Hf2ZrS5Se (space group Cm), sheet, 2 layers
functional: HSE06@PBE
ionization potential: 6.55 eV

trigonal Hg2CdS3 (space group P3m1), (11-20) surface plane, 4.2 Å film
functional: PBE
remark: doubtful: it includes the strain energy of another functional's geometry
surface energy: 0.16 J/m²

AuSb2 (space group Pa-3), neutral Sb-on-Au antisite, 24-atom cell, Au-rich
functional: PBEsol
remark: doubtful: it includes the strain energy of another functional's geometry
formation energy: 0.51 eV

trigonal IrTe2 (space group P-3m1)
functional: LDA
density of states within about 0.2 eV of the Fermi level: 0.550 states/eV per atom
mean Fermi velocity: 6.115 10⁵ m/s